DFT results

- monoclinic Ba4Sn2Bi5 (P2/m): r2SCAN B0 34 GPa
- NbCoC2 (P4/mmm): HSE06 B0 298 GPa
- orthorhombic BaMgY2O5 (Immm): SevenNet-0 (machine-learned potential) B0 123 GPa
- rhombohedral Rh2Cu2Zn3 (R-3m): PBEsol B0 172 GPa
- LaY5As5P (Cm): PET-MAD-S 1.6 (machine-learned potential) B0 73 GPa
- tetragonal Ti4Pd4Zn (I4/mmm): PBEsol B0 165 GPa
- C16N8H48Br3Cl (P1): PBEsol B0 10 GPa
- tetragonal AgCd2AlS4 (I-42m): r2SCAN B0 65 GPa
- tetragonal BeCdGe2As4 (I-4): PBEsol B0 68 GPa
- Ta4ZnGaC2 (P-6m2): SevenNet-l3i5 (machine-learned potential) B0 193 GPa
- rhombohedral FeCo2Ni4 (R3m): MACE-MPA-0 (machine-learned potential) B0 197 GPa
- tetragonal Sr4Cu4Sc3AlN4 (I4mm): PBEsol B0 69 GPa